Calculated properties

TiAs2O6H2 [P-3, No. 147] | evGW0@r2SCAN | calculated band gap 5.35 eV
Hf-Zr compound HfZr2 [P6/mmm, No. 191] | r²SCAN | volume 22.6 Å³ per atom